{"compound": "Ba4Sn2Bi5", "space_group": "P2/m", "method": "r2SCAN+rVV10", "average volume per atom [Å³ per atom]": 37.5}
{"compound": "Sr2Rh12Sn7", "space_group": "P-6", "system": "wavelength: 633, thickness: 10", "method": "DFT-PBEsol", "minimum plasma energy over polarizations [eV]": 1.43, "median-to-maximum ratio of the plasma frequencies along the three principal axes": 0.60, "reflectance (633 nm) [%]": 59, "plasmonic quality factor −ε1/ε2 at 633 nm": 0.27, "CIE 1976 lightness (L*)": 80, "a* value": 0.00}
{"compound": "In3GeO6", "space_group": "R-3", "method": "linear response in r2SCAN", "electron-phonon mass enhancement parameter λ": 0.32}
{"compound": "RbCd(SCN)3", "space_group": "P21/c", "method": "hybrid DFT (HSE06)", "calculated lowest direct bandgap [eV]": 4.44, "calculated fundamental gap including spin–orbit effects [eV]": 4.44, "D_calc [g/cm^3]": 2.41, "energy relative to competing phases [meV atom⁻¹]": 247}
{"compound": "NaCaTa2O6", "space_group": "R32", "method": "DFT (r2SCAN)", "rms Fermi velocity [10⁵ m/s]": 5.76, "a-axis plasma energy ħω_p [eV]": 3.72, "intraband plasma frequency for b-axis polarisation [eV]": 3.72, "Drude plasma frequency for E ∥ c [eV]": 3.88}
{"compound": "MgAl2Si2O8", "space_group": "P-1", "method": "hybrid DFT (HSE06)", "calculated Eg [eV]": 6.66}
{"compound": "bismuth orthoborate", "space_group": "P21/c", "method": "hybrid DFT (HSE06)", "formation enthalpy [eV per atom]": -1.86}
{"compound": "rock-salt magnesium selenide", "method": "DFT (r2SCAN)", "κL along a at 300 K (BTE, r2SCAN) [W m-1 K-1]": 10.68, "κ_lat,b (300 K, BTE, r2SCAN) [W m-1 K-1]": 10.68, "κL,c(300 K) from DFT (r2SCAN) + phonon BTE [W m-1 K-1]": 10.68, "thermal-conductivity-weighted median phonon mean free path at 300 K from r2SCAN BTE calculations [nm]": 85.6, "isotopically pure average lattice thermal conductivity at 300 K (r2SCAN, BTE) [W m-1 K-1]": 11.04, "four-phonon (4ph) share of scattering among the phonons responsible for heat transport at 300 K from the Peierls–Boltzmann equation in r2SCAN [%]": 20.6}
{"compound": "gallium antimonate", "space_group": "Cmmm", "method": "r2SCAN+U", "r2SCAN+U phonon thermal conductivity in the a direction at 300 K from Boltzmann transport theory [W m-1 K-1]": 36.68, "lattice contribution to the thermal conductivity along b at 300 K (Peierls–Boltzmann equation, r2SCAN with a Hubbard U correction) [W m-1 K-1]": 18.95, "κph ∥ c (300 K, BTE, r2SCAN with Hubbard U) [W m-1 K-1]": 44.25, "lattice thermal conductivity along the most conductive direction at 300 K (BTE, r2SCAN+U) [W m-1 K-1]": 44.25, "phonon mean free path at 50% cumulative lattice thermal conductivity at 300 K (BTE, r2SCAN+U) [nm]": 61.9, "average lattice thermal conductivity of the isotopically pure crystal at 300 K (BTE, r2SCAN+U) [W m-1 K-1]": 33.71}
{"compound": "strontium orthosilicate", "space_group": "Imma", "method": "DFT (r2SCAN)", "formation enthalpy [eV per atom]": -3.07, "observed": "Sr2SiO4 (phase not stated): formation enthalpy = -2304.5 kJ/mol (298 K)"}
{"compound": "La4GeTe3", "space_group": "I4/mmm", "method": "DFT (r2SCAN)", "formation enthalpy [eV per atom]": -1.69}
{"compound": "Ti2SiAsTe2", "space_group": "P-4m2", "method": "r2SCAN+rVV10", "net magnetic moment μ [Bohr magnetons per atom]": 0.00}
{"compound": "MgSn2As2", "space_group": "R-3m", "method": "G₀W₀@r2SCAN", "hot-electron lifetime at 2 eV (G0W0) [fs]": 8.6, "electron λ_inel (2 eV, G₀W₀) [nm]": 5.6, "electron λ_inel (5 eV, G₀W₀) [nm]": 2.0, "G0W0 hole lifetime at 2 eV [fs]": 13.5, "hole λ_inel (2 eV, G₀W₀) [nm]": 8.9}
{"compound": "MgPdAl", "space_group": "Imma", "method": "r2SCAN+rVV10", "net magnetic moment μ [Bohr magnetons per atom]": 0.00}
{"compound": "Ca3Ni6RuB2", "space_group": "Cm", "system": "spin-orbit: if heavy", "method": "DFT (r2SCAN)", "smallest principal value of the phonon-limited resistivity tensor at 300 K [μΩ·cm]": 46.72, "ρ_max/ρ_min over crystal directions": 1.52, "Ziman resistivity ρe-ph at T = 77 K (r²SCAN plus SOC correction, if any) [μΩ·cm]": 7.98, "temperature coefficient of the phonon-limited resistivity at 300 K (r2SCAN, with any spin-orbit correction) [% per K]": 0.383, "r2SCAN Drude scattering time τ of electrons at 300 K, including any SOC correction [fs]": 11.7, "ωp (r2SCAN + SOC correction, if any) [eV]": 2.67}
{"compound": "LiZn2AlSe4", "space_group": "I-42m", "system": "temperature: 300, mass of: Al, mass: 112.0", "method": "Boltzmann equation in r2SCAN, with Al's mass set to 112", "share of κ_lat due to interband phonon tunnelling at 300 K (r2SCAN, Boltzmann equation, mass substitution on one element) [%]": 0.78, "4-phonon to total scattering rate ratio τ_4ph⁻¹/τ_tot⁻¹ for heat-carrying modes with one element's mass rescaled (phonon BTE, r2SCAN, 300 K) [%]": 13.5, "phonon mean free path at 50% cumulative lattice thermal conductivity at 300 K (BTE, r2SCAN, one element's mass changed) [nm]": 155.6, "κph,a (300 K, r2SCAN BTE, modified mass for one atomic species) [W m-1 K-1]": 10.46, "b-direction κph at 300 K from the Peierls–Boltzmann equation at the r²SCAN level, with one element assigned a different atomic mass [W m-1 K-1]": 10.46, "r²SCAN Boltzmann transport lattice thermal conductivity κ_lat along c at 300 K with an artificial mass for one element [W m-1 K-1]": 11.95}